Calculated properties

thiospinel CuRh2S4 | r²SCAN | B0: 120 GPa
CdGaSbS [R3m, no. 160] | r²SCAN | B0: 55 GPa
Ti2Ga2Al [P4/m, no. 83] | r²SCAN+rVV10 | B0: 123 GPa
Ca12MnV7O32 [P1] | r²SCAN | B0: 100 GPa
Co3Pd5 [Cmmm] | r²SCAN | B0: 177 GPa
AgMg2InS4 [Cm] | r²SCAN+rVV10 | B0: 56 GPa
TbPdIn [P-62m, no. 189] | r²SCAN | B0: 96 GPa
Y2AsS [Pnma, no. 62] | r²SCAN | B0: 84 GPa
Y3InO [Pm-3m, no. 221] | r²SCAN | B0: 87 GPa
Zr13Zn2 [P-1] | r²SCAN | B0: 97 GPa
Y12Cu5Bi [Immm, no. 71] | r²SCAN | B0: 53 GPa
tellurantimony (antimony telluride) | r²SCAN+U+rVV10 | B0: 31 GPa [expt.: bulk modulus = 44.8 GPa (single crystal)]